Crystal, Space group, Functional, Magnitude of the Ta quadrupole coupling constant [MHz], Ta NQR frequency ν_NQR (highest line) [MHz], Principal EFG component Vzz at the Ni site [×10²¹ V/m²], Quadrupole asymmetry parameter for nickel, Magnitude of the Ni quadrupole coupling constant [MHz], Ni NQR frequency ν_NQR (highest line) [MHz]
TiTaNiAu, #99, DFT (r2SCAN), 1154, 247, -3.81, 0.00, 14.9, 7.45